At the DFT (r2SCAN) level, HfO2, polar orthorhombic Pca21 structure, O sublattice 3.12% vacant with no charge compensation ((001) film, +2% biaxial, Hf32O62 cell, uniform switching via Pbcm (O across cation planes)) (remark: not checked against measurements) shows a switching barrier of 163.1 meV per formula unit, an energy of the reversed state relative to the start, with the dopants left in place of 0.0 meV per formula unit and a spontaneous polarization (half the charge switched along c) of 70.9 μC/cm².
According to binary-encounter-Bethe (BEB) theory on Hartree-Fock orbitals with an ωB97M-V threshold, gaseous Ti(SiH3)(NMe2)3 (name: tris(dimethylamido)(silyl)titanium) (remark: not checked against measurements) has a total electron-impact ionization cross section at 70 eV of 30.8 Å², a total electron-impact ionization cross section at 100 eV of 29.9 Å², a total electron-impact ionization cross section at 200 eV of 23.7 Å², a total electron-impact ionization cross section at 500 eV of 13.9 Å² and a total electron-impact ionization cross section at 1000 eV of 8.42 Å².
According to LAK on r2SCAN geometries, a Ga atom (bonded to 5 O; 3.36 Å from the defect) at interstitial H (charge -1; as H on metal; nearest metals Ga at 1.5 Å, Ga at 2.5 Å, Ga at 2.8 Å, Ga at 3.2 Å and Ga at 3.4 Å) in glassy Ga2O3 (remark: such values missed their lab check; a learned potential made the glass; usually not the lowest form at this charge) has a quadrupole coupling C_Q of ⁷¹Ga of -28.6 MHz.
At the hybrid DFT (HSE06) level, an interstitial O atom close to the interface between SiO2 and 4H-SiC(11-20) (in a-SiO2, 1.7 Å from interface 1, nearest neighbours 1 O + 1 Si (q = 0) and 2 Si (q = -2)) (remark: one site in one model; its rebonding leaves an atom further out short of a bond; its depth differs with its charge; this method missed its lab check; includes rebonding) shows a mass-weighted displacement ΔQ between the charge states (0/-1) of 19.6 amu^½ Å.
At the RPBE//r2SCAN+rVV10 level, the etch step (*N)2(*NH)SiH + HF(g) + H2O(g) → (*N)(*NH)SiHF + *NH + H2O(g) (HF breaking the Si-N back bond (to *N), with H2O as the proton's relay) on β-Si3N4(0001) with 6.0 Si-H and 6.0 NH per nm² (1.50 nm² cell) (remark: not checked against measurements) shows a co-adsorption energy of both molecules before reaction (negative if bound) of -0.32 eV, a reaction energy (from the separated reactants to the separated products) of 0.58 eV, a reaction energy (from the separated reactants to the separated products, at the best site found) of -0.15 eV and a reaction energy (from the separated reactants to the adsorbed products, before desorption) of 0.51 eV.
According to RPBE, Y at the Cu(111)/Ta2N(0001) coincidence interface (trigonal Ta2N, Ta-terminated) (one solute per 0.72 nm² of interface, lattice-matched at 13:9 surface cells with a 13.9° twist, mismatch strain of -1.2% and -1.2% taken up by Ta2N) (remark: not checked against measurements; an idealized interface, with no sites tried inside the Ta2N) has a segregation energy from a substitutional site in bulk Cu (negative if bound) (most stable site) of -0.48 eV.
At the PBEsol ΔSCF on HSE06 geometries level, a Ga atom (bonded to 4 N at 1.93 to 1.99 Å; 3.4 Å from the defect's centre; 4.2 Å into the GaN from the interface at the N face (000-1) of GaN) at interstitial H (charge +1; 5.4 Å into the GaN from the interface at the N face (000-1) of GaN) in a stack of Al2SiO5-covered GaN(0001) (remark: atoms' shifts narrowly missed their lab check; one small model of the interface) shows a core-level Ga 2p binding-energy shift (relative to the mean line inside the GaN without the defect) of 0.46 eV, an initial-state part of the Ga 2p shift (relative to the mean line inside the GaN without the defect) of 0.43 eV and a final-state (screening) part of the Ga 2p shift (relative to the mean line inside the GaN without the defect) of 0.03 eV.
At the PW6B95-D3(BJ)//ωB97X-D3(BJ) level, the product complex of the gas-phase ligand exchange AlF3 + Al(N(CH3)2)3 → Al(N(CH3)2)F2 + Al(N(CH3)2)2F (singlet state) (remark: not checked against measurements) shows an enthalpy at 298 K relative to the separated reactants of -296.6 kJ/mol.
At the rev-vdW-DF2 on r2SCAN+rVV10 geometries level, the reaction Si-Si + H2S → Si-SH + H-Si of one molecule with one Si-Si bond in hydrogenated amorphous silicon, with 10% H (modelled as H12Si108) (at one 2.45 Å bond picked for a low product, with the attacked Si bonded to 1 H and 3 Si, and the leaving Si to 4 Si at angles of 109°, 119° and 122° to the bond) (remark: the same calculation in r2SCAN+rVV10 missed its lab check on reaction energies; a learned potential made the glass; some cells of the glass have a lower form; includes a settling of the glass itself) shows a reaction energy (from the free gas and the empty glass, negative if favourable) of -1.75 eV.
According to DFT (r2SCAN), Re on W's site in WO3 in P21/c (remark: this charge state isn't settled) has a distance from the Re atom to its nearest neighbour, O (charge 0) of 1.72 Å and a displacement of the Re atom from the lattice site (charge 0) of 0.07 Å.
At the TASK on r2SCAN+rVV10 geometries level, phosphorus-doped γ-InSe, R3m, with P substituting for 6.25% of the Se atoms (1.1×10²¹ /cm³) (layered bulk, q = 0 dopants in a periodic supercell, site adjacent to 3 In on the −z side of its layer, cell fixed at the host r2SCAN+rVV10 lattice, dopant site 3m, spin-orbit coupling not included) (remark: not checked against measurements; another form is close in energy, and other methods may prefer it) shows a Fermi level below the valence band edge (undoped host with as many holes in rigid bands) of 0.483 eV and a density of states at the Fermi level (undoped host with as many holes in rigid bands) of 3.9e+21 per eV per cm³.
At the HSE06 on HSE06+D3(BJ) geometries level, a Si atom (bonded to 4 O at 1.55 to 1.66 Å; 1.6 Å from the defect's centre; 2.4 Å into the amorphous SiO2 from the interface) at an O dangling bond (backed by one Si) (charge -1; 1.5 Å into the amorphous SiO2 from the interface) in a stack of single-layer MoS2 with an amorphous SiO2 overlayer (remark: one small model of the interface) shows an intrinsic-atomic-orbital (IAO) charge of Si (ground state) of 1.77 e.
According to r2SCAN+rVV10, a free-standing (0001) film of 4 cation layers cut from hexagonal (P-3m1) La2O3 (1 O removed per face with 2 F added for each, per 53 Å² cell, 2×2 periodicity, orientation indexed to a = 3.9 Å, b = 3.9 Å, c = 6.1 Å) (remark: not checked against measurements; it may have no barrier to the lower form; only metastable; the k-mesh can miss a band edge) has an electron affinity (from the bulk band edge, face with the higher vacuum level) of 1.50 eV and an electron affinity (from the bulk band edge, face with the lower vacuum level) of 1.43 eV.
At the r2SCAN+rVV10//rev-vdW-DF2 level, the reaction Zr(MeCp)2* + H* → Zr(MeCp)* + MeCpH* on Al-terminated D023-ZrAl3(110) (MeCpH: 1-methylcyclopentadiene) (remark: this method puts whole depositions too far uphill) shows a reaction energy (each species adsorbed separately) of 0.00 eV.
At the r2SCAN + Landauer transport level, the N-terminated rock-salt TaN(111) / hcp Ru(0001) junction (listed from the bottom up, matched at 3:4 surface cells, strained by up to 0.2%, each crystal's close-packed rows turned from the last one's by 30°) (remark: this method missed its lab check on sharp joins of pure metals; an idealized interface; a layer is distorted or partly rebuilt) shows a specific resistance of 6.61 fΩ m², a mean electron reflection probability (incident from the lower TaN) of 91.7 %, a mean electron reflection probability (incident from the upper Ru) of 91.7 % and a Landauer conductance per area of 0.1388 ×10¹⁵ S/m².
At the r2SCAN + transition-state theory level, interstitial H in amorphous In-Hf-Zn-O with an In:Hf:Zn atomic ratio of 3:1:2 (145-atom supercell, sample 1) (remark: a learned potential made the glass; the activation energy is too high, to judge by measurements on In-Ga-Zn oxides) shows an activation energy of the defect's diffusivity (charge +1, 100 to 400 °C) of 1.08 eV and a log10 of the diffusivity's Arrhenius prefactor in cm²/s (charge +1, 100 to 400 °C) of -1.9.
According to transition-state theory on HSE06-D3(BJ)//r2SCAN+rVV10, the reaction O-H* + AlMe3 → O-AlMe2* + CH4 (first ligand exchange) on dried amorphous SiO2, with strained, exposed Si and 1.4 free OH per nm² (in-plane supercell area 1.45 nm²) (remark: r2SCAN+rVV10 missed its lab check on barriers; one patch of a glass that a learned potential made) has a log10 of the rate constant of crossing the barrier in s⁻¹ (from the adsorbed state, 100 °C) of 7.7, a log10 of the rate constant of crossing the barrier in s⁻¹ (from the adsorbed state, 200 °C) of 8.6, a log10 of the rate constant of crossing the barrier in s⁻¹ (from the adsorbed state, 300 °C) of 9.2 and a log10 of the rate constant of crossing the barrier in s⁻¹ (from the adsorbed state, 400 °C) of 9.6.
According to LAK on r2SCAN geometries, an H atom (neighbours Zn at 1.58 Å (which has 4 O), Zn at 1.90 Å (4 O); nearest O at 2.32 and 2.70 Å) at an O vacancy with one H 2.7 Å away (charge -1; as H on metal; the missing O was bonded to 1 In and 3 Zn; the metals nearest to the vacant site are In at 1.4 Å, Zn at 2.2 Å, Zn at 2.4 Å, Zn at 3.0 Å and In at 3.2 Å) in glassy InGaZnO4 (remark: such values missed their lab check, which had only other elements; a learned potential made the glass; metals trap two of the electrons, and in HSE06 such forms are almost never as stable as charge +1; includes a lasting rearrangement of the glass) has a quadrupole coupling C_Q of ²H of 0.078 MHz and a field-gradient asymmetry η of 0.13.
According to DD-RSH-CAM, Ag at an interstitial site (Ag(i)) in cubic SrTiO3 (remark: a lower state may be missing; this method missed its lab check on levels) has an emission width at 300 K (electron capture at charge +2) of 0.79 eV.
At the DFT (r2SCAN) level, an O atom (bonded to 1 In, 1 Ga and 1 Zn; 3.98 Å from the defect) at an O vacancy holding two H (charge 0; as two H on metals; the missing O was bonded to 2 In, 1 Ga and 1 Zn; nearest metals Zn at 1.7 Å, Ga at 2.0 Å, In at 2.8 Å, In at 2.8 Å and In at 3.2 Å) in amorphous indium gallium zinc oxide with an atomic ratio of In:Ga:Zn = 3:2:1 (remark: such values missed their lab check; a learned potential made the glass; includes a lasting rearrangement of the glass) shows a quadrupole coupling C_Q of ¹⁷O of 5.51 MHz and a field-gradient asymmetry η of 0.50.
According to r2SCAN+rVV10, SrZrO3 perovskite with 2 Er on Zr sites and 1 oxygen vacancy per 8 f.u. (lowest-energy configuration found, zero stress, space group Pm) (remark: not checked against measurements) has a largest displacement of O from its ideal site of 0.69 Å.
At the HSE06 (partly with r2SCAN force constants) + T-matrix and Boltzmann transport level, Mg at an interstitial site (Mg(i)) in monoclinic HfO2 in P21/c, no. 14 (defect charge +2, conc. 1E20 cm-3, w/o free-carrier scattering, directional avg.) (remark: the same calculation in r2SCAN missed its lab check on dopants that give free carriers; the defect's scattering is probably a little low; the host's anharmonic force constants fit less well than usual) shows a lattice thermal conductivity at 200 K of 15.8 W/(m K), a lattice thermal conductivity at 400 K of 8.26 W/(m K) and a lattice thermal conductivity at 600 K of 5.79 W/(m K).
According to DD-PBE0 on HSE06 geometries, a defect pair of a Mg-for-B substitution and H at an interstitial site (Mg(B)–H(i)) in BN in F-43m, no. 216 (charge +1, spin 1/2, about Cs symmetry, nucleus: H with 1 N at 1.00 Å, part of the defect, 3.92 Å from the atom with the most spin) (remark: probably depends on the cell's size) has an isotropic ¹H hyperfine coupling a of -0.97 MHz, an axial ¹H hyperfine coupling b (A∥ = a + 2b) of 0.70 MHz and a net spin on the atom (in its Voronoi cell) of 0.000 electrons.
According to PBE0-D3(BJ)/SMD//B3LYP-D4, the aqueous cleavage of the Si-O bond of SiF3-OAl(OH)2(H2O) (a cluster model of a silicate of Al) by HF with H3O⁺ (3 further explicit waters, etchant at 1 mol/L, its parts already together, associative path) (remark: this method missed its lab check; the metal has fewer neighbors than in many solids, so may react far more easily than its film; the metal may hold too few waters; forms with a further bridge, which can be much lower, were left out) has a Gibbs energy barrier at 25 °C (largest rise from the reactants or any minimum reached first) of 47.3 kJ/mol and a log10 of the Eyring rate per bond in s⁻¹ (25 °C, 1 mol/L of preassociated etchant) of 4.5.